When a freestanding [100]-oriented nanowire, 0.61 nm in diameter, of TaN (Fm-3m) (longitudinal transport at 300 K, one 12-atom Ta6N6 unit per period) is calculated with RPBE on rescaled r2SCAN geometries (remark: not checked against measurements; partly reconstructed from the ideal cut), the ballistic conductance (Fermi level shifted by -0.2 eV) is 5.59 G₀, the ballistic conductance (Fermi level shifted by -0.1 eV) is 5.19 G₀, the ballistic conductance (Fermi level shifted by +0.1 eV) is 5.18 G₀ and the ballistic conductance (Fermi level shifted by +0.2 eV) is 5.01 G₀.

When a freestanding [100]-oriented nanowire, 0.97 nm in diameter, of PdSi (Pnma) (longitudinal transport at 300 K, one 28-atom Pd14Si14 unit per period) is calculated with RPBE on rescaled r2SCAN geometries (remark: not checked against measurements; partly reconstructed from the ideal cut), the ballistic conductance is 3.21 G₀, the ballistic conductance per cross-sectional area is 0.328 ×10¹⁵ S/m², the ratio to the bulk's ballistic conductance per area is 0.565 and the ratio to the bulk's conductivity (at the same constant relaxation time) is 0.394.

When a freestanding [0001]-oriented nanowire, 0.79 nm in diameter, of Ti (P63/mmc) (longitudinal transport at 300 K, 13 atoms per period) is calculated with RPBE on rescaled r2SCAN geometries (remark: not checked against measurements; partly reconstructed from the ideal cut; a lower magnetic state may have been missed), the ballistic conductance is 2.60 G₀, the ballistic conductance per cross-sectional area is 0.406 ×10¹⁵ S/m², the ratio to the bulk's ballistic conductance per area is 0.589, the ratio to the bulk's conductivity (at the same constant relaxation time) is 0.440 and the share of the ballistic conductance in the majority spin channel is 59 %.

We ran r2SCAN meta-GGA on a freestanding [110]-oriented nanowire, 0.87 nm in diameter, of Mo3Si (Pm-3n) (longitudinal transport at 300 K, one 28-atom Mo21Si7 unit per period) (remark: not checked against measurements) and found that its ballistic conductance (Fermi level shifted by -0.2 eV) is 2.30 G₀, its ballistic conductance (Fermi level shifted by -0.1 eV) is 3.00 G₀, its ballistic conductance (Fermi level shifted by +0.1 eV) is 3.46 G₀ and its ballistic conductance (Fermi level shifted by +0.2 eV) is 2.89 G₀.

When a free-standing 1.52 nm diameter [100] nanowire of OsSi (Pm-3m) (42 atoms per repeat, as Os21Si21, 300 K, current along the wire) is calculated with r2SCAN meta-GGA (remark: not checked against measurements), the ballistic conductance is 14.3 G₀, the ballistic conductance per cross-sectional area is 0.613 ×10¹⁵ S/m², the ratio to the bulk's ballistic conductance per area is 1.41 and the ratio to the bulk's conductivity (at the same constant relaxation time) is 0.687.

We ran r2SCAN meta-GGA on a freestanding [100]-oriented nanowire, 1.69 nm in diameter, of RhSi (P213) (longitudinal transport at 300 K, one 82-atom Rh41Si41 unit per period) (remark: not checked against measurements; partly reconstructed from the ideal cut) and found that its ballistic conductance (Fermi level shifted by -0.2 eV) is 3.83 G₀, its ballistic conductance (Fermi level shifted by -0.1 eV) is 3.06 G₀, its ballistic conductance (Fermi level shifted by +0.1 eV) is 2.62 G₀ and its ballistic conductance (Fermi level shifted by +0.2 eV) is 3.02 G₀.

We ran PBEsol on rescaled r2SCAN geometries on a freestanding [100]-oriented nanowire, 2.44 nm in diameter, of IrAl (Pm-3m) (longitudinal transport at 300 K, one 104-atom Al52Ir52 unit per period) (remark: not checked against measurements) and found that its ballistic conductance is 30.6 G₀, its ballistic conductance per cross-sectional area is 0.509 ×10¹⁵ S/m², its ratio to the bulk's ballistic conductance per area is 1.49 and its ratio to the bulk's conductivity (at the same constant relaxation time) is 1.14.

We ran RPBE on rescaled r2SCAN geometries on a freestanding [10-10]-oriented nanowire, 0.97 nm in diameter, of NbSi2 (P6222) (longitudinal transport at 300 K, one 42-atom Nb14Si28 unit per period) (remark: not checked against measurements) and found that its ballistic conductance is 2.55 G₀, its ballistic conductance per cross-sectional area is 0.263 ×10¹⁵ S/m², its ratio to the bulk's ballistic conductance per area is 0.770 and its ratio to the bulk's conductivity (at the same constant relaxation time) is 0.556.

When a freestanding [0001]-oriented nanowire, 0.43 nm in diameter, of Cu2Al3 (P-3m1) (longitudinal transport at 300 K, one 5-atom Al3Cu2 unit per period) is calculated with RPBE on rescaled r2SCAN geometries (remark: not checked against measurements), the ballistic conductance (Fermi level shifted by -0.2 eV) is 0.973 G₀, the ballistic conductance (Fermi level shifted by -0.1 eV) is 1.37 G₀, the ballistic conductance (Fermi level shifted by +0.1 eV) is 1.97 G₀ and the ballistic conductance (Fermi level shifted by +0.2 eV) is 1.31 G₀.

When a free-standing 0.49 nm diameter [001] nanowire of Cu3Al (Pmmn) (with the a axis shorter than b, 7 atoms per repeat, as Al2Cu5, 300 K, current along the wire) is calculated with PBEsol on rescaled r2SCAN geometries (remark: not checked against measurements; partly reconstructed from the ideal cut; run without spin, though it may be magnetic), the ballistic conductance is 3.01 G₀, the ballistic conductance per cross-sectional area is 1.24 ×10¹⁵ S/m², the ratio to the bulk's ballistic conductance per area is 1.30 and the ratio to the bulk's conductivity (at the same constant relaxation time) is 0.810.

We ran RPBE on rescaled r2SCAN geometries on a free-standing 2.05 nm diameter [110] nanowire of Au (Fm-3m) (55 atoms per repeat, 300 K, current along the wire) (remark: not checked against measurements) and found that its ballistic conductance is 36.8 G₀, its ballistic conductance per cross-sectional area is 0.833 ×10¹⁵ S/m², its ratio to the bulk's ballistic conductance per area is 0.954 and its ratio to the bulk's conductivity (at the same constant relaxation time) is 0.876.

We ran RPBE on rescaled r2SCAN geometries on a freestanding [100]-oriented nanowire, 0.87 nm in diameter, of Ru2Si (Pnma) (longitudinal transport at 300 K, one 24-atom Ru16Si8 unit per period) (remark: not checked against measurements; partly reconstructed from the ideal cut) and found that its ballistic conductance (Fermi level shifted by -0.2 eV) is 3.62 G₀, its ballistic conductance (Fermi level shifted by -0.1 eV) is 3.00 G₀, its ballistic conductance (Fermi level shifted by +0.1 eV) is 3.35 G₀ and its ballistic conductance (Fermi level shifted by +0.2 eV) is 4.13 G₀.

We ran r2SCAN meta-GGA on a free-standing 1.24 nm diameter [100] nanowire of TaAs (I41md) (24 atoms per repeat, as Ta12As12, 300 K, current along the wire) (remark: not checked against measurements; partly reconstructed from the ideal cut; magnetic here, unlike the bulk, perhaps spuriously; another spin state competes; another spin state is nearly tied, and may conduct very differently) and found that its ballistic conductance (Fermi level shifted by -0.1 eV) is 3.11 G₀ and its ballistic conductance (Fermi level shifted by +0.2 eV) is 3.26 G₀.

We ran r2SCAN meta-GGA on a freestanding [001]-oriented nanowire, 0.95 nm in diameter, of PtSi (Pnma) (longitudinal transport at 300 K, one 28-atom Pt14Si14 unit per period) (remark: not checked against measurements; partly reconstructed from the ideal cut) and found that its ballistic conductance (Fermi level shifted by -0.2 eV) is 1.72 G₀, its ballistic conductance (Fermi level shifted by -0.1 eV) is 1.27 G₀, its ballistic conductance (Fermi level shifted by +0.1 eV) is 2.88 G₀ and its ballistic conductance (Fermi level shifted by +0.2 eV) is 1.76 G₀.